DFT results

We ran r²SCAN+rVV10 on the reaction H2 → H* + H* (dissociative adsorption) on bare monoclinic WO3(001) (1.08 nm² cell) and found that its QTAIM (Bader) charge of the reacting W atom at the transition state is 3.07 e and its QTAIM (Bader) charge of the reacting O atom at the transition state is -0.98 e. We ran r²SCAN+rVV10 on the reaction W(CO)6 → W(CO)5* + CO* (dissociative adsorption) on clean Re(0001) (1.05 nm² cell) (remark: the saddle may be that of another motion) and found that its QTAIM (Bader) charge of the reacting W atom at the transition state is 1.52 e and its QTAIM (Bader) charge of the reacting C atom at the transition state is 0.22 e.